Relaxed structures from a DFT study of Ag on Zn's site next to Cl on S's site in ZnS (F-43m)

They can include metastable forms and reference structures, such as a clean host or a free molecule. Learned potentials proposed many of the starting structures, and made any amorphous part.

A periodic cell (AgClS127Zn127, charge +1, net moment 1 μB), relaxed in HSE06:
256
Lattice="-10.8506 10.8506 10.8506 10.8506 -10.8506 10.8506 10.8506 10.8506 -10.8506" pbc="T T T"
S 9.501 9.497 -9.488
Zn 8.137 10.846 -8.139
S 6.785 9.494 -6.782
S 12.201 9.497 -6.788
Zn 8.142 8.135 -5.429
Zn 13.55 8.132 -5.439
Zn 5.427 10.846 -5.428
Zn 10.852 10.846 -5.425
Zn 8.134 13.542 -5.422
S 4.07 4.068 -4.069
S 14.921 4.07 -4.066
S 6.787 6.776 -4.075
S 12.201 6.777 -4.076
S 4.072 9.492 -4.074
S 9.495 9.494 -4.073
S 6.778 12.204 -4.066
Zn 5.426 2.713 -2.713
Zn 10.849 2.715 -2.708
Zn 16.276 2.712 -2.713
Zn 8.141 5.421 -2.718
Zn 13.554 5.422 -2.719
Zn 5.438 8.142 -2.726
Zn 10.85 8.135 -2.717
Zn 8.141 10.846 -2.714
Zn 5.422 13.561 -2.709
Zn 2.703 16.273 -2.705
S 4.065 1.365 -1.352
S 9.495 1.355 -1.353
S 6.782 4.068 -1.358
S 12.206 4.067 -1.356
S 4.081 6.782 -1.368
S 9.495 6.778 -1.362
S 14.908 6.783 -1.366
S 6.787 9.492 -1.36
S 12.203 9.495 -1.362
S 4.069 12.202 -1.357
S 1.355 14.91 -1.352
S 14.926 1.361 -1.346
S 1.354 4.09 -1.347
S 9.491 12.2 -1.35
S 6.775 14.915 -1.348
S 4.056 17.627 -1.343
Zn 0.002 0 0.003
Zn 5.419 0.006 0.005
Zn 10.849 0 0.007
Zn 16.281 0.001 0.006
Zn 2.711 2.722 0.002
Zn 8.137 2.715 0.003
Zn 13.557 2.71 0.001
Zn 18.985 2.708 -0.01
Zn 5.435 5.43 -0.003
Zn 10.848 5.426 -0.001
Zn 16.247 5.416 -0.019
Zn 8.144 8.137 -0.005
Zn 13.554 8.138 -0.006
Zn 2.75 8.168 -0.037
Zn 10.852 10.845 0.004
Zn 5.44 10.856 -0.007
Zn 2.71 13.552 0.003
Zn 0 16.268 0.004
Zn 5.418 16.273 0.009
Zn 2.702 18.988 0.01
S 1.397 6.785 1.316
S 4.065 -1.354 1.356
S 9.49 -1.354 1.358
S 14.925 -1.355 1.36
S 1.355 1.366 1.357
S 6.775 1.363 1.356
S 12.206 1.355 1.358
S 17.637 1.364 1.361
S -1.348 4.081 1.357
S 4.06 4.089 1.358
S 9.495 4.069 1.355
S 14.913 4.069 1.359
S 6.787 6.783 1.354
S 12.204 6.784 1.354
S 4.085 9.498 1.354
S 9.494 9.492 1.356
S 1.356 12.178 1.357
S 6.788 12.206 1.357
S -1.355 14.907 1.358
S 4.065 14.91 1.358
S 1.352 17.626 1.361
Ag 0.15 8.51 2.562
Zn 5.418 -2.714 2.713
Zn 10.849 -2.71 2.713
Zn 2.709 0 2.711
Zn 8.132 0.004 2.713
Zn 13.56 -0.006 2.712
Zn -0.004 2.7 2.716
Zn 5.425 2.722 2.713
Zn 10.849 2.712 2.712
Zn 16.252 2.693 2.709
Zn 8.145 5.428 2.711
Zn 13.55 5.424 2.71
Zn 2.736 5.451 2.737
Zn 5.446 8.145 2.711
Zn 10.85 8.14 2.714
Zn 2.774 10.882 2.72
Zn 8.144 10.851 2.714
Zn 0.008 13.552 2.705
Zn 5.445 13.577 2.709
Zn -2.709 16.268 2.714
Zn 2.709 16.268 2.712
Zn -0.002 18.983 2.714
S 9.495 -4.065 4.068
S 6.775 -1.354 4.064
S 12.207 -1.359 4.069
S 14.913 1.349 4.072
S -1.357 1.358 4.07
S 4.063 1.365 4.06
S 9.493 1.356 4.066
S 1.355 4.081 4.061
S 6.786 4.071 4.064
S 12.204 4.07 4.068
S 17.605 4.052 4.088
S 4.097 6.783 4.082
S 9.495 6.786 4.068
S 14.907 6.782 4.072
S 6.789 9.497 4.075
S -1.347 12.176 4.059
S 4.105 12.231 4.083
S -4.064 14.907 4.069
S 1.354 14.907 4.068
S -1.356 17.626 4.068
S 4.062 17.628 4.064
Cl -1.464 6.687 4.177
S 1.535 9.545 4.202
Zn 8.132 -2.711 5.418
Zn 13.568 -2.714 5.419
Zn 5.419 0.002 5.416
Zn 10.849 0 5.419
Zn 2.723 2.708 5.429
Zn 8.141 2.713 5.42
Zn 13.557 2.712 5.422
Zn 5.451 5.416 5.438
Zn 10.851 5.431 5.422
Zn 16.242 5.425 5.431
Zn 8.145 8.14 5.431
Zn 13.551 8.142 5.434
Zn 0.013 10.86 5.441
Zn 5.446 10.856 5.437
Zn -2.708 13.55 5.42
Zn 2.72 13.568 5.427
Zn -5.421 16.271 5.422
Zn -0.002 16.268 5.421
Zn 5.42 16.273 5.416
Zn 2.814 8.113 5.509
Zn 0.102 5.307 5.562
Zn -2.848 8.235 5.56
S 6.772 -4.069 6.77
S 12.209 -4.068 6.776
S 9.488 -1.354 6.774
S 4.046 -1.35 6.758
S 1.351 1.364 6.777
S 6.771 1.364 6.768
S 12.206 1.356 6.776
S -1.376 4.052 6.808
S 4.068 4.074 6.782
S 9.493 4.076 6.771
S 14.911 4.064 6.788
S -4.101 6.765 6.813
S 1.367 6.787 6.804
S 6.793 6.782 6.791
S 12.205 6.78 6.787
S -6.785 9.496 6.786
S -1.345 9.489 6.788
S 4.123 9.504 6.835
S 9.499 9.496 6.788
S -4.067 12.199 6.78
S 1.368 12.208 6.793
S 6.795 12.214 6.792
S -1.357 14.907 6.776
Zn 10.85 -8.129 8.139
Zn 8.125 -5.434 8.113
Zn 13.566 -5.42 8.128
Zn 5.388 -2.718 8.098
Zn 10.852 -2.705 8.118
Zn 2.706 0.001 8.132
Zn 8.126 0.006 8.117
Zn 13.57 0.005 8.124
Zn 5.425 2.712 8.137
Zn 10.854 2.727 8.118
Zn 8.147 5.422 8.143
Zn 10.85 8.137 8.145
Zn -8.143 10.856 8.145
Zn 8.147 10.853 8.144
Zn 0.003 2.693 8.162
Zn -2.719 5.425 8.172
Zn 2.732 5.416 8.167
Zn -5.456 8.144 8.168
Zn 0.001 8.134 8.171
Zn 5.465 8.132 8.175
Zn -2.717 10.859 8.154
Zn 2.725 10.852 8.154
S 6.728 -1.346 9.44
S 9.503 -9.486 9.5
S 6.781 -6.777 9.495
S 9.481 -4.068 9.467
S 12.209 -1.352 9.478
S 4.058 1.362 9.487
S 9.48 1.381 9.458
S 1.354 4.069 9.5
S 6.778 4.07 9.492
S -1.36 6.782 9.507
S 4.078 6.783 9.506
S 9.499 6.777 9.501
S -9.495 9.497 9.499
S -4.074 9.496 9.498
S 1.36 9.496 9.501
S 6.805 9.501 9.517
Zn 8.054 -2.738 10.749
Zn 10.826 -5.4 10.828
Zn 5.409 0.002 10.838
Zn 10.843 0.031 10.789
Zn 8.136 2.717 10.843
Zn -2.71 2.712 10.857
Zn 2.711 2.71 10.856
Zn 0.003 5.424 10.863
Zn 5.431 5.422 10.86
Zn -2.722 8.142 10.863
Zn 2.718 8.138 10.86
Zn 8.151 8.132 10.864
S 9.361 -1.305 12.028
S 6.759 -4.064 12.196
S 4.062 -1.355 12.203
S 1.354 1.355 12.208
S 6.769 1.358 12.195
S -1.356 4.07 12.21
S 4.068 4.068 12.208
S -4.074 6.78 12.209
S 1.358 6.784 12.21
S 6.788 6.777 12.212
Zn 8.001 -5.544 13.461
Zn 8.122 0.009 13.549
Zn 5.393 -2.716 13.562
Zn 2.705 0 13.564
Zn 0 2.712 13.565
Zn 5.42 2.715 13.565
Zn -2.709 5.431 13.563
Zn 2.714 5.426 13.565
Zn 5.43 8.135 13.564
S 1.354 -1.354 14.924
S 6.775 -1.362 14.908
S -1.353 1.356 14.921
S 4.066 1.355 14.919
S -4.059 4.076 14.921
S 1.357 4.069 14.919
S 4.074 6.778 14.919
Zn -0.001 0.004 16.282
Zn 5.409 0.009 16.28
Zn -2.708 2.713 16.273
Zn 2.71 2.715 16.276
Zn 0.001 5.428 16.269
S 1.357 1.364 17.638
S -1.352 4.071 17.628

A periodic cell (AgClS127Zn127), relaxed in HSE06:
256
Lattice="-10.8506 10.8506 10.8506 10.8506 -10.8506 10.8506 10.8506 10.8506 -10.8506" pbc="T T T"
S 9.494 9.499 -9.494
Zn 10.85 8.15 -8.138
Zn 8.136 10.857 -8.136
S 9.505 6.786 -6.772
S 6.783 9.493 -6.784
Zn 5.415 5.425 -5.414
Zn 10.876 5.436 -5.384
Zn 8.137 8.147 -5.414
Zn 5.426 10.852 -5.426
S 4.065 4.065 -4.066
S 9.49 4.073 -4.064
S 6.784 6.779 -4.071
S 9.497 9.498 -4.066
S 6.795 12.205 -4.083
S 4.071 14.916 -4.073
S 14.946 4.077 -4.042
S 12.214 6.816 -4.034
Zn 5.409 2.712 -2.692
Zn 16.287 2.713 -2.701
Zn 8.14 5.423 -2.708
Zn 13.57 5.429 -2.71
Zn 5.427 8.136 -2.713
Zn 10.85 8.154 -2.692
Zn 2.72 10.842 -2.713
Zn 8.138 10.853 -2.712
Zn 5.446 13.563 -2.729
Zn 2.723 16.276 -2.723
S 1.353 4.069 -1.355
S 6.779 4.069 -1.353
S 12.207 4.069 -1.36
S 4.073 6.774 -1.362
S 9.493 6.783 -1.353
S 6.788 9.489 -1.362
S 4.103 12.199 -1.391
S 1.365 14.908 -1.362
S 4.066 17.629 -1.354
S 1.354 20.344 -1.355
S 4.055 1.355 -1.343
Zn 0.002 0.006 -0.002
Zn 5.425 0.002 0.001
Zn 16.272 0.006 -0.002
Zn 2.705 2.717 0.008
Zn 8.14 2.711 -0.005
Zn 13.562 2.713 -0.006
Zn 0.001 5.43 0.002
Zn 5.426 5.424 0.002
Zn 10.852 5.423 -0.005
Zn 2.719 8.135 -0.005
Zn 8.138 8.136 0.002
Zn 13.56 8.137 0.001
Zn 0.025 10.809 -0.011
Zn 5.428 10.843 -0.005
Zn 2.753 13.538 -0.011
Zn 8.133 13.561 0.002
S 1.453 12.109 1.229
S 4.096 9.466 1.348
S 4.071 -1.353 1.36
S 9.496 -1.355 1.354
S 14.911 -1.349 1.353
S 1.354 1.355 1.361
S 6.782 1.359 1.355
S 12.205 1.357 1.352
S 17.632 1.356 1.357
S -1.354 4.071 1.359
S 4.067 4.071 1.359
S 9.497 4.066 1.353
S 14.917 4.066 1.354
S 1.357 6.785 1.356
S 6.79 6.772 1.357
S 12.204 6.78 1.355
S 9.492 9.496 1.359
S 6.777 12.206 1.356
S 4.073 14.923 1.352
S 1.365 17.637 1.367
Zn 5.446 -2.697 2.713
Zn 10.848 -2.712 2.712
Zn 16.254 -2.691 2.717
Zn 2.713 0 2.715
Zn 8.145 0.006 2.708
Zn 13.556 0.006 2.713
Zn 0 2.716 2.713
Zn 5.424 2.713 2.71
Zn 10.851 2.711 2.708
Zn 16.275 2.715 2.712
Zn -2.711 5.43 2.714
Zn 2.711 5.431 2.712
Zn 8.143 5.419 2.711
Zn 13.556 5.417 2.708
Zn 0.003 8.147 2.716
Zn 5.436 8.126 2.712
Zn 10.849 8.138 2.71
Zn -2.724 10.809 2.738
Zn 2.724 10.838 2.684
Zn 8.131 10.851 2.712
Zn 5.415 13.559 2.716
Zn 2.753 16.287 2.738
Ag 0.186 13.376 2.899
S 4.103 -4.034 4.077
S 1.359 -1.359 4.072
S 12.207 -1.357 4.068
S 6.794 -1.343 4.07
S -1.352 1.355 4.067
S 4.069 1.357 4.069
S 9.498 1.358 4.07
S 14.919 1.356 4.068
S -4.068 4.069 4.066
S 1.355 4.072 4.068
S 6.781 4.068 4.069
S 12.204 4.064 4.07
S -1.357 6.785 4.07
S 4.068 6.783 4.07
S 9.494 6.781 4.069
S 14.905 6.768 4.07
S 1.355 9.503 4.068
S 6.779 9.495 4.07
S 12.205 9.494 4.069
S 4.059 12.208 4.068
S 9.49 12.208 4.068
S -4.074 14.908 4.078
S 6.777 14.92 4.07
S -1.483 12.11 4.166
S 1.453 15.046 4.166
Zn 5.428 -5.421 5.432
Zn 2.721 -2.713 5.434
Zn 8.138 -2.714 5.423
Zn 13.561 -2.714 5.424
Zn 0.002 0 5.426
Zn 5.426 0.001 5.424
Zn 10.852 -0.001 5.425
Zn -2.706 2.717 5.419
Zn 2.706 2.712 5.419
Zn 8.136 2.71 5.419
Zn 13.563 2.71 5.425
Zn -0.001 5.431 5.424
Zn 5.421 5.427 5.419
Zn 10.852 5.427 5.419
Zn -2.718 8.134 5.432
Zn 2.705 8.147 5.418
Zn 8.136 8.141 5.419
Zn 13.562 8.136 5.424
Zn -5.426 10.842 5.434
Zn -0.029 10.838 5.437
Zn 5.415 10.858 5.418
Zn 2.724 13.591 5.437
Zn 8.131 13.564 5.424
Zn -2.724 13.537 5.466
S 6.788 -4.064 6.787
S 12.208 -4.083 6.768
S 9.497 -1.36 6.778
S 14.925 -1.362 6.773
S 4.074 -1.348 6.787
S 1.356 1.357 6.782
S 6.783 1.358 6.782
S 12.209 1.353 6.784
S -1.354 4.071 6.78
S 4.06 4.072 6.774
S 9.494 4.068 6.777
S -4.075 6.774 6.786
S 1.357 6.783 6.781
S 6.778 6.785 6.778
S 12.205 6.78 6.782
S -1.365 9.467 6.809
S 4.066 9.496 6.779
S 9.49 9.502 6.774
S -4.104 12.199 6.816
S 1.355 12.208 6.772
S 6.779 12.205 6.781
Zn 10.849 -8.136 8.137
Zn 8.138 -5.428 8.139
Zn 13.56 -5.427 8.139
Zn 5.427 -2.712 8.14
Zn 10.85 -2.734 8.122
Zn 2.711 0.001 8.139
Zn 8.137 -0.012 8.128
Zn -0.003 2.713 8.137
Zn 5.403 2.708 8.116
Zn 10.85 2.712 8.126
Zn -2.711 5.424 8.139
Zn 2.706 5.427 8.134
Zn 8.136 5.426 8.115
Zn -5.426 8.136 8.14
Zn -0.001 8.126 8.149
Zn 5.419 8.144 8.132
Zn 10.855 8.159 8.116
Zn -2.718 10.843 8.141
Zn -8.139 10.852 8.139
Zn 2.705 10.858 8.128
Zn 8.136 10.857 8.134
Zn 0.003 13.559 8.129
S 9.494 -9.494 9.494
S 6.79 -6.783 9.503
S 4.073 -4.064 9.502
S 9.493 -4.073 9.492
S 6.784 -1.354 9.497
S 12.214 -1.392 9.459
S 1.357 -1.343 9.508
S 9.505 1.346 9.489
S -1.358 1.359 9.496
S 4.069 1.358 9.496
S -4.066 4.069 9.492
S 1.356 4.068 9.495
S 6.759 4.082 9.472
S -1.356 6.772 9.503
S 4.064 6.785 9.491
S 9.481 6.804 9.472
S -4.075 9.489 9.502
S 1.357 9.495 9.493
S 6.778 9.498 9.491
S -1.357 12.206 9.49
S 4.068 12.205 9.493
Zn 8.017 2.603 10.73
Zn 10.96 5.545 10.73
Zn 2.706 2.71 10.849
Zn 5.401 5.426 10.85
Zn 2.706 8.141 10.849
Zn 8.136 8.161 10.85
Zn -0.001 10.851 10.844
Zn 8.143 -8.136 10.857
Zn 5.426 -5.428 10.851
Zn 8.139 -2.718 10.853
Zn -0.005 0.006 10.858
Zn 5.415 -0.012 10.851
Zn -5.421 5.423 10.853
Zn -0.002 5.419 10.857
Zn -8.127 8.147 10.851
Zn -2.711 8.136 10.851
Cl 9.368 4.194 12.081
S 6.779 -4.073 12.206
S 4.065 -1.36 12.21
S 9.49 -1.362 12.203
S 6.776 1.347 12.218
S 1.356 1.358 12.212
S -1.36 4.066 12.21
S 4.064 4.068 12.207
S -4.066 6.783 12.206
S 1.356 6.781 12.207
S 6.759 6.804 12.194
Zn 5.409 -2.734 13.563
Zn 2.712 -0.001 13.565
Zn -0.005 2.711 13.564
Zn 5.413 2.712 13.563
Zn -2.718 5.423 13.565
Zn 2.706 5.427 13.566
Zn 8.017 5.545 13.673
S 6.746 -1.392 14.927
S 4.07 1.353 14.922
S 1.356 4.064 14.917
S -1.358 6.78 14.917
S 4.069 6.78 14.918
Zn 5.425 -5.427 16.273
Zn -0.001 0.006 16.269
Zn 2.712 2.71 16.276
Zn -0.005 5.417 16.269
S 4.06 -1.362 17.638
S 1.355 1.356 17.633
S -1.359 4.066 17.631

A periodic cell (AgClS127Zn127, charge +1, net moment 1 μB), relaxed in DD-r2SCAN (18.4% exact exchange):
256
Lattice="-10.7866 10.7866 10.7866 10.7866 -10.7866 10.7866 10.7866 10.7866 -10.7866" pbc="T T T"
S 9.445 9.442 -9.432
Zn 8.089 10.782 -8.091
S 6.745 9.438 -6.742
S 12.128 9.442 -6.749
Zn 8.094 8.087 -5.397
Zn 13.469 8.083 -5.408
Zn 5.394 10.782 -5.396
Zn 10.787 10.782 -5.393
Zn 8.086 13.463 -5.389
S 6.747 6.736 -4.05
S 12.129 6.736 -4.051
S 4.046 4.044 -4.045
S 14.833 4.047 -4.041
S 4.048 9.436 -4.05
S 9.438 9.438 -4.048
S 6.738 12.132 -4.041
Zn 5.394 2.696 -2.698
Zn 10.785 2.7 -2.69
Zn 16.181 2.697 -2.696
Zn 8.093 5.388 -2.702
Zn 13.474 5.39 -2.702
Zn 5.406 8.093 -2.709
Zn 10.785 8.087 -2.701
Zn 8.092 10.782 -2.698
Zn 5.389 13.48 -2.692
Zn 2.687 16.176 -2.688
S 6.742 4.044 -1.35
S 4.056 6.742 -1.359
S 9.439 6.738 -1.354
S 14.819 6.743 -1.357
S 6.746 9.435 -1.352
S 12.131 9.44 -1.355
S 9.439 1.347 -1.346
S 4.041 1.357 -1.345
S 14.839 1.354 -1.337
S 12.133 4.044 -1.347
S 1.346 4.066 -1.339
S 4.044 12.129 -1.348
S 9.434 12.129 -1.342
S 1.346 14.821 -1.343
S 6.734 14.826 -1.339
S 4.032 17.522 -1.335
Zn 0.002 0 0.003
Zn 5.387 0.005 0.005
Zn 10.785 0 0.008
Zn 16.186 0.002 0.007
Zn 2.695 2.706 0.001
Zn 8.089 2.699 0.002
Zn 13.478 2.695 0.002
Zn 18.874 2.693 -0.009
Zn 5.402 5.398 -0.003
Zn 10.784 5.395 -0.001
Zn 16.151 5.384 -0.018
Zn 2.732 8.118 -0.035
Zn 8.096 8.088 -0.004
Zn 13.473 8.091 -0.006
Zn 5.407 10.791 -0.006
Zn 10.787 10.781 0.003
Zn 2.692 13.47 0.004
Zn 0 16.171 0.004
Zn 5.385 16.176 0.009
Zn 2.686 18.876 0.01
S 4.04 -1.346 1.348
S 1.348 1.358 1.349
S 6.735 1.355 1.348
S 9.439 4.045 1.347
S 1.386 6.746 1.311
S 6.747 6.742 1.346
S 12.132 6.745 1.347
S 4.06 9.441 1.347
S 9.438 9.436 1.348
S 6.747 12.134 1.35
S 4.039 14.821 1.35
S 9.434 -1.346 1.35
S 14.837 -1.347 1.352
S 12.134 1.347 1.351
S 17.534 1.358 1.354
S 14.826 4.045 1.352
S -1.339 4.058 1.351
S 4.035 4.066 1.35
S 1.346 12.103 1.351
S -1.348 14.818 1.351
S 1.344 17.521 1.353
Ag 0.141 8.46 2.555
Zn 5.386 -2.698 2.697
Zn 10.785 -2.694 2.697
Zn 2.693 0 2.694
Zn 8.084 0.004 2.697
Zn 13.48 -0.005 2.696
Zn -0.003 2.684 2.7
Zn 5.392 2.706 2.696
Zn 10.784 2.697 2.696
Zn 16.157 2.679 2.694
Zn 2.719 5.42 2.72
Zn 8.097 5.396 2.695
Zn 13.47 5.393 2.694
Zn 5.413 8.097 2.696
Zn 10.786 8.093 2.698
Zn 2.757 10.817 2.705
Zn 8.096 10.787 2.698
Zn 0.007 13.471 2.689
Zn 5.413 13.497 2.693
Zn -2.693 16.171 2.698
Zn 2.692 16.171 2.696
Zn -0.002 18.871 2.698
S 9.439 -4.041 4.044
S 12.135 -1.35 4.045
S 6.734 -1.346 4.04
S 9.437 1.348 4.042
S 14.825 1.342 4.049
S -1.35 1.351 4.046
S 4.038 1.358 4.036
S 6.746 4.046 4.04
S 12.132 4.046 4.045
S 1.346 4.058 4.036
S 9.439 6.746 4.044
S 14.819 6.743 4.049
S -1.339 12.102 4.035
S -4.04 14.819 4.045
S 1.346 14.818 4.044
S -1.348 17.522 4.044
S 4.037 17.523 4.04
S 17.503 4.031 4.065
Cl -1.45 6.653 4.147
S 4.073 6.742 4.059
S 6.749 9.441 4.051
S 4.081 12.159 4.06
S 1.529 9.488 4.184
Zn 8.084 -2.695 5.386
Zn 13.487 -2.698 5.387
Zn 5.386 0.003 5.383
Zn 10.785 0 5.387
Zn 2.705 2.693 5.396
Zn 8.093 2.697 5.388
Zn 13.477 2.696 5.39
Zn 5.419 5.384 5.407
Zn 10.786 5.399 5.39
Zn 16.145 5.393 5.4
Zn 8.097 8.092 5.399
Zn 13.47 8.094 5.402
Zn 0.015 10.796 5.411
Zn 5.414 10.793 5.406
Zn -2.691 13.469 5.387
Zn 2.704 13.488 5.396
Zn -5.389 16.175 5.39
Zn -0.002 16.171 5.389
Zn 5.388 16.177 5.384
Zn 0.1 5.278 5.527
Zn 2.802 8.063 5.481
Zn -2.829 8.185 5.525
S 6.732 -4.045 6.73
S 12.137 -4.044 6.736
S 4.02 -1.341 6.717
S 9.432 -1.346 6.734
S 12.133 1.347 6.736
S 1.342 1.358 6.736
S 6.73 1.356 6.727
S 14.822 4.04 6.749
S 4.043 4.051 6.741
S 9.437 4.052 6.731
S 12.133 6.74 6.747
S -6.745 9.44 6.746
S -1.336 9.432 6.747
S 9.443 9.44 6.749
S -4.043 12.126 6.739
S -1.349 14.819 6.736
S -1.369 4.031 6.767
S -4.075 6.724 6.772
S 1.358 6.748 6.764
S 6.753 6.742 6.751
S 4.101 9.449 6.798
S 1.36 12.137 6.755
S 6.755 12.143 6.753
Zn 5.354 -2.702 8.048
Zn 10.787 -8.08 8.091
Zn 8.076 -5.403 8.064
Zn 13.486 -5.388 8.08
Zn 10.787 -2.69 8.07
Zn 2.689 0.002 8.084
Zn 8.077 0.006 8.069
Zn 13.489 0.004 8.076
Zn 0.002 2.679 8.113
Zn 5.392 2.697 8.089
Zn 10.79 2.711 8.07
Zn -2.704 5.393 8.124
Zn 2.714 5.384 8.118
Zn 8.099 5.39 8.095
Zn -5.423 8.096 8.12
Zn 0.001 8.087 8.123
Zn 5.435 8.084 8.129
Zn 10.786 8.089 8.097
Zn -8.095 10.792 8.096
Zn -2.701 10.794 8.105
Zn 2.71 10.789 8.107
Zn 8.1 10.79 8.097
S 9.447 -9.429 9.444
S 6.742 -6.736 9.44
S 9.424 -4.044 9.41
S 6.685 -1.337 9.382
S 12.136 -1.345 9.423
S 4.033 1.354 9.431
S 9.423 1.373 9.402
S 1.344 4.045 9.444
S 6.738 4.047 9.436
S 9.443 6.737 9.445
S -9.438 9.44 9.442
S -4.05 9.44 9.441
S 1.352 9.44 9.445
S -1.352 6.743 9.451
S 4.053 6.743 9.45
S 6.766 9.446 9.463
Zn 8.001 -2.723 10.681
Zn 10.777 0.03 10.726
Zn 10.763 -5.367 10.764
Zn 5.376 0.003 10.773
Zn -2.694 2.696 10.793
Zn 2.694 2.695 10.792
Zn 8.087 2.701 10.779
Zn 0.002 5.393 10.8
Zn 5.399 5.39 10.796
Zn -2.706 8.094 10.799
Zn 2.702 8.091 10.796
Zn 8.104 8.084 10.801
S 9.298 -1.298 11.954
S 6.719 -4.039 12.125
S 4.038 -1.346 12.131
S 1.346 1.347 12.135
S 6.728 1.351 12.123
S -1.348 4.046 12.138
S 4.043 4.044 12.136
S -4.051 6.74 12.137
S 1.35 6.745 12.138
S 6.748 6.736 12.141
Zn 7.956 -5.508 13.383
Zn 5.36 -2.7 13.482
Zn 2.688 0 13.484
Zn 8.072 0.01 13.468
Zn 0 2.697 13.485
Zn 5.387 2.7 13.485
Zn -2.693 5.399 13.483
Zn 2.697 5.395 13.485
Zn 5.398 8.087 13.484
S 6.736 -1.355 14.819
S 1.346 -1.346 14.836
S -1.345 1.348 14.833
S 4.042 1.347 14.83
S 1.349 4.045 14.83
S -4.035 4.052 14.833
S 4.05 6.738 14.831
Zn -0.001 0.004 16.186
Zn 5.378 0.007 16.183
Zn -2.692 2.697 16.177
Zn 2.694 2.699 16.18
Zn 0.001 5.396 16.173
S 1.349 1.355 17.535
S -1.344 4.046 17.523
